{"compound": "AlN (aluminum nitride)", "system": "pair made of aluminum-site titanium and nitrogen-site oxygen, charge 0, spin 1, about Cs symmetry, nucleus: Al with 3 N at 1.85 to 1.88 Å and 1 O at 1.86 Å, 3.18 Å from the atom with the most spin, mean of 2 alike", "method": "HSE", "remark": "the isotropic part lacks core polarization", "isotropic ²⁷Al HFCC [MHz]": 2.87, "²⁷Al anisotropic hyperfine constant b (A∥ = a + 2b) [MHz]": 0.47}
{"compound": "corundum (alumina)", "system": "aluminum-site technetium, charge 0, spin 1, about C1 symmetry, nucleus: Al with 6 O at 1.85 to 1.98 Å, 3.51 Å from the atom with the most spin", "method": "DD-PBE0 on HSE06 geometries", "remark": "the isotropic part lacks core polarization", "isotropic ²⁷Al HFCC [MHz]": 5.19, "²⁷Al anisotropic hyperfine constant b (A∥ = a + 2b) [MHz]": 0.74}